Calculated properties

crystal & space group & theory & result \\
\hline
monoclinic yttrium copper fluoride YCu$_2$F$_6$ & C2/m, No. 12 & r2SCAN & elastic stiffness constant C$_{44}$ 25.5 GPa; elastic stiffness constant C$_{55}$ 23.5 GPa; elastic stiffness constant C$_{66}$ 1.8 GPa; elastic stiffness constant C$_{15}$ 0.6 GPa; elastic stiffness constant C$_{25}$ 12.6 GPa; elastic stiffness constant C$_{35}$ 4.8 GPa \\
Hf2ZrSb & Cmcm & r2SCAN & elastic stiffness constant C$_{11}$ 139 GPa; elastic stiffness constant C$_{12}$ 79.5 GPa; elastic stiffness constant C$_{13}$ 103 GPa; elastic stiffness constant C$_{22}$ 212 GPa; elastic stiffness constant C$_{23}$ 82.4 GPa; elastic stiffness constant C$_{33}$ 141 GPa \\
orthorhombic barium calcium cadmium arsenide BaCaCdAs$_2$ & Cmc2$_1$, No. 36 & r²SCAN+rVV10 & elastic stiffness constant C$_{11}$ 106 GPa; elastic stiffness constant C$_{12}$ 39.3 GPa; elastic stiffness constant C$_{13}$ 21.6 GPa; elastic stiffness constant C$_{22}$ 87.7 GPa; elastic stiffness constant C$_{23}$ 25.9 GPa; elastic stiffness constant C$_{33}$ 69.0 GPa \\
monoclinic F$_6$GeSn & C2/c, No. 15 & r2SCAN & elastic stiffness constant C$_{46}$ 11.5 GPa \\
Zr3Pt3ZnIn2 & Amm2 & r2SCAN & elastic stiffness constant C$_{44}$ 73.4 GPa; elastic stiffness constant C$_{55}$ 77.5 GPa; elastic stiffness constant C$_{66}$ 72.1 GPa \\
Mg2SnO4 & Pbam & r2SCAN & elastic stiffness constant C$_{11}$ 303 GPa; elastic stiffness constant C$_{12}$ 77.6 GPa; elastic stiffness constant C$_{13}$ 41.7 GPa; elastic stiffness constant C$_{22}$ 274 GPa; elastic stiffness constant C$_{23}$ 101 GPa; elastic stiffness constant C$_{33}$ 326 GPa \\
monoclinic C$_5$H$_9$LiO$_2$ & P2$_1$/c, No. 14 & r²SCAN+rVV10 & elastic stiffness constant C$_{46}$ -0.8 GPa \\
orthorhombic niobium nitride Nb$_2$N$_3$ & Pnma, No. 62 & r2SCAN & elastic stiffness constant C$_{44}$ 186 GPa; elastic stiffness constant C$_{55}$ 82.6 GPa; elastic stiffness constant C$_{66}$ 171 GPa \\
monoclinic C$_{10}$H$_8$Br$_2$CuN$_2$ & C2/c, No. 15 & r²SCAN+rVV10 & elastic stiffness constant C$_{46}$ 1.8 GPa \\
orthorhombic barium yttrium indium oxide Ba$_2$YInO$_5$ & Cmc2$_1$, No. 36 & r2SCAN & elastic stiffness constant C$_{44}$ 51.1 GPa; elastic stiffness constant C$_{55}$ 28.7 GPa; elastic stiffness constant C$_{66}$ 51.9 GPa \\
tetragonal C$_3$H$_6$N$_2$O & I4$_1$/a, No. 88 & r²SCAN+rVV10 & elastic stiffness constant C$_{11}$ 48.9 GPa; elastic stiffness constant C$_{12}$ 6.1 GPa; elastic stiffness constant C$_{13}$ 4.2 GPa; elastic stiffness constant C$_{33}$ 55.6 GPa; elastic stiffness constant C$_{44}$ 7.3 GPa; elastic stiffness constant C$_{66}$ -0.4 GPa \\
orthorhombic SSn$_2$Te & Pmc2$_1$, No. 26 & r²SCAN+rVV10 & elastic stiffness constant C$_{44}$ 16.9 GPa; elastic stiffness constant C$_{55}$ 16.1 GPa; elastic stiffness constant C$_{66}$ 36.1 GPa \\
orthorhombic Zr$_2$Fe$_2$Zn intermetallic & Immm, No. 71 & r2SCAN & elastic stiffness constant C$_{11}$ 174 GPa; elastic stiffness constant C$_{12}$ 97.3 GPa; elastic stiffness constant C$_{13}$ 102 GPa; elastic stiffness constant C$_{22}$ 171 GPa; elastic stiffness constant C$_{23}$ 68.9 GPa; elastic stiffness constant C$_{33}$ 178 GPa \\
rhombohedral Zr$_2$MnIr$_3$ intermetallic & R$\bar{3}$m, No. 166 & r2SCAN & elastic stiffness constant C$_{11}$ 391 GPa; elastic stiffness constant C$_{12}$ 124 GPa; elastic stiffness constant C$_{13}$ 142 GPa; elastic stiffness constant C$_{33}$ 385 GPa; elastic stiffness constant C$_{44}$ 81.5 GPa; elastic stiffness constant C$_{14}$ 8.6 GPa \\
orthorhombic strontium zinc tin sulfide Sr$_2$ZnSnS$_5$ & Cmc2$_1$, No. 36 & r2SCAN & elastic stiffness constant C$_{44}$ 26.0 GPa; elastic stiffness constant C$_{55}$ 31.8 GPa; elastic stiffness constant C$_{66}$ 27.0 GPa \\
211 MAX phase AlCTa$_2$ & - & r2SCAN & elastic stiffness constant C$_{11}$ 359 GPa; elastic stiffness constant C$_{12}$ 134 GPa; elastic stiffness constant C$_{13}$ 134 GPa; elastic stiffness constant C$_{33}$ 350 GPa; elastic stiffness constant C$_{44}$ 162 GPa \\